{"formula": "CuMn4GaSe8", "sg": "F-43m", "case": "(311) surface", "xc": "DFT-r2SCAN", "surface formation energy [J/m^2]": 0.47}
{"formula": "AgPd4Mn", "sg": "#123", "case": "(001) facet", "xc": "DFT-r2SCAN", "surface formation energy [J/m^2]": 1.32}
{"formula": "Cr3N2", "sg": "#139", "case": "(110) facet", "xc": "r²SCAN+rVV10", "surface formation energy [J/m^2]": 2.03}
{"formula": "Sc2TiMn3Si3", "sg": "Amm2", "case": "(111) surface", "xc": "DFT-r2SCAN", "surface formation energy [J/m^2]": 1.89}
{"formula": "Fe3Ga2", "sg": "R-3m", "case": "(10-11) surface", "xc": "DFT-r2SCAN", "surface formation energy [J/m^2]": 1.63}
{"formula": "PaBiCl8", "sg": "#62", "case": "(011) facet", "xc": "r²SCAN+rVV10", "surface formation energy [J/m^2]": 0.14}
{"formula": "CdMnGeO4", "sg": "P4122", "case": "(111) surface", "xc": "r²SCAN+U+rVV10", "surface formation energy [J/m^2]": 1.35}
{"formula": "GaCu3Te4", "sg": "#121", "case": "(116) facet", "xc": "r²SCAN+rVV10", "surface formation energy [J/m^2]": 0.62}
{"formula": "LiBH4", "sg": "#84", "case": "(001) facet", "xc": "DFT-r2SCAN", "remark": "perhaps lowered by a distortion", "surface formation energy [J/m^2]": 0.10}
{"formula": "GeNbO4", "sg": "#109", "case": "(301) facet", "xc": "DFT-r2SCAN", "surface formation energy [J/m^2]": 0.57}
{"formula": "ZnBe(SeO4)2", "sg": "P-4", "case": "(001) surface", "xc": "DFT-r2SCAN", "surface formation energy [J/m^2]": 0.68}
{"formula": "Ga2ZnS4", "sg": "#227", "case": "(111) facet", "xc": "DFT-PBEsol", "remark": "may be polar", "surface formation energy [J/m^2]": 0.85}
{"formula": "Ru2MnTi", "sg": "#225", "case": "(110) facet", "xc": "DFT-r2SCAN", "surface formation energy [J/m^2]": 2.40}
{"formula": "CdHf3B4", "sg": "#187", "case": "(0001) facet", "xc": "DFT-r2SCAN", "surface formation energy [J/m^2]": 1.51}
{"formula": "Ni2ScRuO6", "sg": "R3", "case": "(10-14) surface", "xc": "r²SCAN+U", "remark": "may be polar", "surface formation energy [J/m^2]": 1.51}
{"formula": "ordered GeTe0.25Se0.75", "sg": "#160", "case": "(11-20) facet", "xc": "r²SCAN+rVV10", "surface formation energy [J/m^2]": 0.41}
{"formula": "PdCu4O5", "sg": "#66", "case": "(111) facet", "xc": "DFT-r2SCAN", "remark": "may be polar", "surface formation energy [J/m^2]": 1.30}
{"formula": "CoMn3", "sg": "#136", "case": "(310) facet", "xc": "DFT-r2SCAN", "surface formation energy [J/m^2]": 2.00}
{"formula": "B4C", "sg": "#9", "case": "(10-1) facet", "xc": "DFT-r2SCAN", "remark": "may be polar", "surface formation energy [J/m^2]": 2.83}
{"formula": "AlCu3Te4", "sg": "#121", "case": "(101) facet", "xc": "r²SCAN+rVV10", "surface formation energy [J/m^2]": 0.55}
{"formula": "As2Se3", "sg": "C2/m", "case": "(20-1) surface", "xc": "r²SCAN+D4", "surface formation energy [J/m^2]": 0.20}
{"formula": "TiGeSb2S6", "sg": "#182", "case": "(10-13) facet", "xc": "r²SCAN+rVV10", "remark": "perhaps lowered by a distortion", "surface formation energy [J/m^2]": 0.23}
{"formula": "ZnPd4Co4", "sg": "#139", "case": "(310) facet", "xc": "DFT-r2SCAN", "surface formation energy [J/m^2]": 1.82}
{"formula": "BaCO3", "sg": "#63", "case": "(001) facet", "xc": "DFT-r2SCAN", "surface formation energy [J/m^2]": 0.24}
{"formula": "Sn3InSb", "sg": "#12", "case": "(71-2) facet", "xc": "r²SCAN+rVV10", "surface formation energy [J/m^2]": 0.72}
{"formula": "CdY2S4", "sg": "#119", "case": "(101) facet", "xc": "DFT-r2SCAN", "surface formation energy [J/m^2]": 0.72}
{"formula": "antiperovskite Co3MgC", "case": "(100) facet", "xc": "DFT-r2SCAN", "surface formation energy [J/m^2]": 2.07}
{"formula": "Zr2Mn2YLi2N6H", "sg": "#8", "case": "(20-1) facet", "xc": "DFT-r2SCAN", "surface formation energy [J/m^2]": 0.83}
{"formula": "Mn3Co2Si", "sg": "Fd-3m", "case": "(100) surface", "xc": "DFT-r2SCAN", "surface formation energy [J/m^2]": 2.21}
{"formula": "BaO2Cl", "sg": "#115", "case": "(212) facet", "xc": "DFT-r2SCAN", "remark": "perhaps lowered by a distortion", "surface formation energy [J/m^2]": 0.17}
{"formula": "LaLi6As3", "sg": "#166", "case": "(10-14) facet", "xc": "DFT-r2SCAN", "surface formation energy [J/m^2]": 0.61}
{"formula": "wolframite-type InVO4", "sg": "P2/c", "case": "(110) surface", "xc": "DFT-r2SCAN", "surface formation energy [J/m^2]": 0.94}